First-principles data

HSE06-D3(BJ)//r²SCAN+rVV10 run on bare Si(001)(2×1) in a four-dimer periodic model, reaction AsH3(g) → AsH2* + H* (dissociative adsorption) at the two atoms of one dimer (bare Si and bare Si), 1.18 nm² supercell (remark: not checked against measurements) finished: adsorption energy before reaction, E(adsorbed) − E(separated) = -1.19 eV, energy change on going from the separated reactants to the product = -2.61 eV
rev-vdW-DF2//r²SCAN+rVV10 run on α-cristobalite SiO2(101) with 4.9 single silanols per nm², reaction O-SiH3* + N2O → O-SiH2(OH)* + N2 (oxidant's insertion; following O-H* + SiH3(NiPr2) → O-SiH3* + HNiPr2; the grafted Si is bonded to one O of the surface), 1.63 nm² cell (remark: not checked against measurements) finished: adsorption energy before reaction, E(adsorbed) − E(separated) = -0.24 eV, energy of the separated products relative to the separated reactants = -3.78 eV, reaction energy for the lowest-energy site found, between separated reactants and separated products = -4.04 eV, reaction energy ΔE, separated reactants → adsorbed products (before desorption) = -3.92 eV, energy required to desorb the gaseous product = 0.13 eV